First-principles data

* SrAl2SnO6 [R3]: PBEsol (remark: doubtful) hole mass (harmonic mean over directions) 2.286 m_e